Calculated properties

DFT-PBEsol run on MoZnB4 (space group #71) finished: density = 6.500 g/cm³, average distance from each atom to its closest neighbor = 1.930 Å, a = 2.991 Å, unit-cell parameter b = 5.200 Å, cell length c = 6.721 Å, average Zn-site bond length (12 nearest neighbors) = 2.410 Å
DFT-r2SCAN run on NbMoN (space group #129), (001) biaxial strain, ε_∥ = +2%, ε_⊥ = 0 finished: D(E) averaged from about 0.2 eV below to about 0.2 eV above E_F = 0.330 states/eV per atom, strain energy E_s = 22.40 meV per atom, mean in-plane stress σ_∥ (positive = tensile) = 13.78 GPa
DFT-PBEsol run on Zr3MoRu2Si3 (space group #38) finished: min. optical phonon freq. at Γ (imag. as negative) = 124.3 cm⁻¹
PBEsol+D4+SOC run on Mg2Al2S2Se3 (space group #164), uniaxially strained by -4.5% along [1-100] finished: cell volume per atom = 20.8 Å³ per atom
rVV10 run on AlSnSe3 (space group P-31m) finished: cell volume per atom = 26.4 Å³ per atom
DFT-HSE06 run on Cd4SnTe5 (space group #160), lattice fixed to that of Cd4ZnTe5 finished: min. optical phonon freq. at Γ (imag. as negative) = -25.75 cm⁻¹
DFT (LDA) run on Zn2Si (space group #225) finished: cell volume per atom = 15.8 Å³ per atom
r²SCAN+D3(BJ) run on SnPtS4 (space group P-3m1), +3% uniaxial strain along [1-100] finished: average transverse strain = -1.094 %
PET-OMat-S (machine-learned potential) run on Ba4Sr2Te5S (space group #8) finished: bulk modulus B = 31 GPa
DFT-HSE06 run on ScPtPdIn (space group #216) finished: cell volume per atom = 17.5 Å³ per atom
PET-OMat-S (machine-learned potential) run on LuZrTi4Co6 (space group #139) finished: cell volume per atom = 14.3 Å³ per atom
LDA (VWN) run on ScZr3 (space group #187) finished: calculated energy band gap = 0.00 eV
DFT-r2SCAN run on Cs4SiGeS6 (space group #8), external pressure of 2 GPa finished: cell volume per atom = 31.1 Å³ per atom
DFT-r2SCAN run on PdAu2In (space group #123) finished: basal-plane resistivity due to electron-phonon scattering at room temperature = 11.97 micro-ohm cm, 300 K lattice-scattering resistivity along c = 17.10 micro-ohm cm, EPC constant λ = 0.489, electronic mean free path at room temperature = 8.051 nm
SevenNet-0 (machine-learned potential) run on Cu2CdGeS3Se (space group #8) finished: G_VRH = 19.42 GPa, Young's modulus E in the Hill approximation = 52.88 GPa, VRH Poisson's ratio = 0.361, polycrystalline longitudinal sound velocity = 4.322 km/s, v_t (polycrystal) = 2.014 km/s, Debye temperature Θ_D from the average sound velocity = 244.2 K
DFT-HSE06 run on Ca2SSe (space group R-3m), -0.75% biaxial strain in the (0001) plane finished: calculated energy band gap = 3.06 eV